Computed values

compound; symmetry; functional; energy of formation [eV/atom]
barium erbium niobate; Fm-3m; MACE-MPA-0 (machine-learned potential); -3.2